First-principles data

NdMnPO (P4/nmm, no. 129) by DFT (r2SCAN) => largest local spin moment inside an atomic sphere, neglecting 4f moments 3.67 μB
TbFe2B2 (I4/mmm, no. 139) by DFT (r2SCAN) => largest local spin moment inside an atomic sphere, neglecting 4f moments 1.63 μB
BaTb2NiO5 (Immm) by r²SCAN+U => largest local spin moment inside an atomic sphere, neglecting 4f moments 1.61 μB
ErCr2Si2 (I4/mmm) by DFT (r2SCAN) => largest local spin moment inside an atomic sphere, neglecting 4f moments 2.81 μB
SmMnSi2 (Cmcm, no. 63) by DFT (r2SCAN) => largest local spin moment inside an atomic sphere, neglecting 4f moments 3.10 μB
HoMn2 (P63/mmc) by DFT (r2SCAN) => largest local spin moment inside an atomic sphere, neglecting 4f moments 3.85 μB, total energy of the lowest non-AM ordering minus that of the lowest AM ordering -178 meV per magnetic atom
TbCr6Ge6 (Amm2, no. 38) by DFT (r2SCAN) => largest local spin moment inside an atomic sphere, neglecting 4f moments 2.85 μB
T′-phase Nd2CuO4 by r²SCAN+U => largest local spin moment inside an atomic sphere, neglecting 4f moments 0.56 μB
Er2Cr2C3 (C2/m, no. 12) by DFT (r2SCAN) => largest local spin moment inside an atomic sphere, neglecting 4f moments 0.75 μB
Nd3Mn4Sn4 (Immm, no. 71) by DFT (r2SCAN) => largest local spin moment inside an atomic sphere, neglecting 4f moments 4.00 μB, total energy of the lowest non-AM ordering minus that of the lowest AM ordering -105 meV per magnetic atom
pyrochlore Er2Ru2O7 by DFT (r2SCAN) => largest local spin moment inside an atomic sphere, neglecting 4f moments 1.18 μB
DyCo4B4 (P42/nmc, no. 137) by DFT (r2SCAN) => largest local spin moment inside an atomic sphere, neglecting 4f moments 0.78 μB, total energy of the lowest non-AM ordering minus that of the lowest AM ordering -32 meV per magnetic atom
TbFe3(BO3)4 (R32, no. 155) by r²SCAN+U => largest local spin moment inside an atomic sphere, neglecting 4f moments 4.04 μB
Nd2USe5 (Pnma) by r²SCAN+rVV10 => largest local spin moment inside an atomic sphere, neglecting 4f moments 1.95 μB, avg. spin splitting (VBM − 1 eV to VBM) 0.009 eV, mean spin-splitting energy over the first 1 eV of the unoccupied bands 0.006 eV, total energy of the lowest non-AM ordering minus that of the lowest AM ordering 0.3 meV per magnetic atom
BaEr2CuO5 (Pnma, no. 62) by r²SCAN+U => largest local spin moment inside an atomic sphere, neglecting 4f moments 0.65 μB, total energy of the lowest non-AM ordering minus that of the lowest AM ordering -2.9 meV per magnetic atom
Pr3OsO7 (Cmcm, no. 63) by DFT (r2SCAN) => largest local spin moment inside an atomic sphere, neglecting 4f moments 1.33 μB, total energy of the lowest non-AM ordering minus that of the lowest AM ordering -3.1 meV per magnetic atom
Sm3MnAlS7 (P63, no. 173) by DFT (r2SCAN) => largest local spin moment inside an atomic sphere, neglecting 4f moments 4.20 μB, avg. spin splitting (VBM − 1 eV to VBM) 0.019 eV, mean spin-splitting energy over the first 1 eV of the unoccupied bands 0.022 eV, total energy of the lowest non-AM ordering minus that of the lowest AM ordering 0.1 meV per magnetic atom
Tb3CoGaS7 (P63, no. 173) by DFT (r2SCAN) => largest local spin moment inside an atomic sphere, neglecting 4f moments 2.43 μB, total energy of the lowest non-AM ordering minus that of the lowest AM ordering -1.6 meV per magnetic atom
Ba2SmMoO6 (P-1) by r²SCAN+U => largest local spin moment inside an atomic sphere, neglecting 4f moments 0.52 μB
1212-type TlBa2PrCu2O7 by r²SCAN+U => largest local spin moment inside an atomic sphere, neglecting 4f moments 0.58 μB
TmCrB4 (Pbam, no. 55) by DFT (r2SCAN) => largest local spin moment inside an atomic sphere, neglecting 4f moments 1.56 μB, total energy of the lowest non-AM ordering minus that of the lowest AM ordering -188 meV per magnetic atom
HoMn2Ge2 (I4/mmm) by DFT (r2SCAN) => largest local spin moment inside an atomic sphere, neglecting 4f moments 3.49 μB
Ba2SmCu3O6 (P4/mmm, no. 123) by r²SCAN+U => largest local spin moment inside an atomic sphere, neglecting 4f moments 0.59 μB
Ba2NdCu3O6 (P4/mmm, no. 123) by r²SCAN+U => largest local spin moment inside an atomic sphere, neglecting 4f moments 0.59 μB
BaDy2MnO5 (Pnma, no. 62) by r²SCAN+U => largest local spin moment inside an atomic sphere, neglecting 4f moments 3.95 μB, total energy of the lowest non-AM ordering minus that of the lowest AM ordering -1.6 meV per magnetic atom
TbFeC2 (Amm2, no. 38) by DFT (r2SCAN) => largest local spin moment inside an atomic sphere, neglecting 4f moments 1.81 μB
Sr2NdCu2GaO7 (Ima2) by r²SCAN+U => largest local spin moment inside an atomic sphere, neglecting 4f moments 0.60 μB, avg. spin splitting (VBM − 1 eV to VBM) 0.006 eV, mean spin-splitting energy over the first 1 eV of the unoccupied bands 0.001 eV, total energy of the lowest non-AM ordering minus that of the lowest AM ordering 0.0 meV per magnetic atom
SmCr2B6 (Immm, no. 71) by DFT (r2SCAN) => largest local spin moment inside an atomic sphere, neglecting 4f moments 1.05 μB
ErCoGe (Pnma) by DFT (r2SCAN) => largest local spin moment inside an atomic sphere, neglecting 4f moments 1.21 μB, total energy of the lowest non-AM ordering minus that of the lowest AM ordering -2.7 meV per magnetic atom
double perovskite Sr2HoRuO6 by DFT (r2SCAN) => largest local spin moment inside an atomic sphere, neglecting 4f moments 1.60 μB, avg. spin splitting (VBM − 1 eV to VBM) 0.014 eV, mean spin-splitting energy over the first 1 eV of the unoccupied bands 0.008 eV, total energy of the lowest non-AM ordering minus that of the lowest AM ordering -0.7 meV per magnetic atom
Er2CoAl3 (P63/mmc, no. 194) by DFT (r2SCAN) => largest local spin moment inside an atomic sphere, neglecting 4f moments 1.23 μB, total energy of the lowest non-AM ordering minus that of the lowest AM ordering -37 meV per magnetic atom
Tb2CoGe2 (C2/m) by DFT (r2SCAN) => largest local spin moment inside an atomic sphere, neglecting 4f moments 1.12 μB